DFT results

L10 PtZn, (001) biaxial strain, ε = +2% by LDA (remark: doubtful) => energy relative to the unstrained cell 4.689 meV/atom, mean in-plane stress, positive in tension 3.788 GPa
HfTi2NiSi4 (Pm), -2% biaxial strain in the (010) plane by PET-OMat-S (machine-learned potential) => energy relative to the unstrained cell 8.609 meV/atom, mean in-plane stress, positive in tension -4.789 GPa
cubic BP, uniaxial strain ε = -3% along [110] by GGA-PBE => energy relative to the unstrained cell 13.21 meV/atom, uniaxial stress, positive in tension -12.24 GPa
GeSi3 (Pm), -4.5% biaxial strain in the (001) plane by GFN1-xTB (tight binding) => energy relative to the unstrained cell 53.27 meV/atom, mean in-plane stress, positive in tension -8.786 GPa